DFT results

We ran BEEF-vdW on Fe<sub>3</sub>Co<sub>2</sub> (space group No. 164) ((0001)-plane biaxial strain: -4.5%, cell clamped out of plane) and found that its calculated band gap is 0.0 eV. When C<sub>8</sub>H<sub>18</sub>As<sub>2</sub>O<sub>4</sub> (space group No. 12) (under 4 GPa pressure) is calculated with rVV10, the calculated band gap is 3.8 eV. When Ta2FeSi2 (space group P4/mbm) (at 8 GPa) is calculated with mBEEF, the calculated band gap is 0.0 eV. When K<sub>2</sub>Ag<sub>2</sub>CuPdS<sub>4</sub> (space group No. 8) is calculated with optB88-vdW, the calculated band gap is 0.0 eV. We ran SCAN on CaInF<sub>6</sub> (space group No. 225) ((001)-plane biaxial strain: +3%) and found that its calculated band gap is 0.0 eV. When FeNi<sub>5</sub> (space group No. 123) is calculated with WC, the calculated band gap is 0.0 eV. When MgHg<sub>2</sub>Se<sub>3</sub> (space group No. 9) is calculated with B3LYP, the calculated band gap is 1.2 eV. We ran DFT (PBEsol) on ZrMoN<sub>2</sub> (space group No. 174) and found that its calculated band gap is 0.0 eV. We ran r2SCAN+D3(BJ) on C<sub>16</sub>H<sub>10</sub>HgN<sub>4</sub>S<sub>4</sub> (space group No. 5) ((001)-plane biaxial strain: -2.4%, cell clamped out of plane) and found that its calculated band gap is 2.6 eV. We ran DFT-LDA on Y<sub>4</sub>Sb<sub>3</sub>Bi (space group No. 47) and found that its calculated band gap is 0.0 eV. When Mn<sub>3</sub>Fe<sub>2</sub>Co<sub>2</sub> (space group No. 160) is calculated with HISS, the calculated band gap is 0.0 eV. We ran hybrid DFT (HSE06) on MgAg<sub>2</sub>HfSe<sub>4</sub> (space group No. 82) and found that its calculated band gap is 2.8 eV. When La<sub>2</sub>GaAl<sub>2</sub>Sb (space group No. 187) is calculated with TM, the calculated band gap is 0.0 eV. When HfMgTi<sub>2</sub>Sb<sub>2</sub> (space group No. 107) is calculated with hybrid DFT (HSE06), the calculated band gap is 0.0 eV. When Si (elemental silicon) (space group No. 223) is calculated with hybrid DFT (HSE06), the calculated band gap is 0.0 eV. When Si (Fd-3m) is measured, the band gap is 1.11 eV (298 K). We ran PBEsol+SOC on Cr<sub>2</sub>PdS<sub>6</sub> (space group No. 162) (under 2 GPa pressure) and found that its calculated band gap is 0.0 eV. When C<sub>6</sub>H<sub>8</sub>N<sub>2</sub>O<sub>2</sub> (space group No. 14) ((010)-plane biaxial strain: -1%) is calculated with r2SCAN0, the calculated band gap is 4.1 eV. We ran DSH on AgBGeS<sub>4</sub> (space group No. 82) and found that its calculated band gap is 3.4 eV. We ran hybrid DFT (HSE06) on Zr2TiGe6 (space group C222) and found that its calculated band gap is 0.0 eV. We ran TASK on CuGaSi2O6 (space group R3) (+1% biaxial strain in the (0001) plane) and found that its calculated band gap is 1.2 eV. When MgCdCo2Ni2In2 (space group P-4m2) is calculated with DFT-LDA, the calculated band gap is 0.0 eV. When Ru<sub>4</sub>PtNi (space group No. 6) is calculated with DFT (PBEsol), the calculated band gap is 0.0 eV. We ran hybrid DFT (HSE06) on Nb<sub>7</sub>Sn (space group No. 139) ((110)-plane biaxial strain: -1.2%) and found that its calculated band gap is 0.0 eV. We ran hybrid DFT (HSE06) on tetragonal calcium titanium trioxide (uniaxial [110] strain of +1.5%) and found that its calculated band gap is 3.8 eV. Experimentally, unstrained CaTiO3 (Pnma) has a band gap of 3.62 eV. We ran hybrid DFT (HSE06) on Pb<sub>2</sub>GeI<sub>6</sub> (space group No. 166) and found that its calculated band gap is 2.4 eV. We ran DFT (r2SCAN) on In5SnSb2AsTe (space group P1) (+1% biaxial strain in the (001) plane) and found that its calculated band gap is 0.0 eV. When Hf<sub>3</sub>ZrO<sub>8</sub> (space group No. 6) is calculated with TASK, the calculated band gap is 4.5 eV. When Ag2HgGeO4 (space group Fmm2, no. 42) is calculated with DFT (r2SCAN), the calculated band gap is 0.0 eV. When Na<sub>2</sub>LaInSe<sub>4</sub> (space group No. 10) (fixed Na<sub>2</sub>LaBiSe<sub>4</sub> cell) is calculated with r2SCAN0, the calculated band gap is 2.2 eV. We ran rVV10 on C<sub>18</sub>H<sub>10</sub>Cl<sub>2</sub>O<sub>2</sub>Se<sub>2</sub> (space group No. 14) and found that its calculated band gap is 1.1 eV. We ran GW (G₀W₀@r2SCAN) on Ga<sub>4</sub>AlInN<sub>6</sub> (space group No. 65) (+1.6% [001] uniaxial strain, lateral dimensions fixed) and found that its calculated band gap is 1.3 eV. We ran hybrid DFT (HSE06) on Ca2TaIr4Si3 (space group P-4m2) and found that its calculated band gap is 0.0 eV.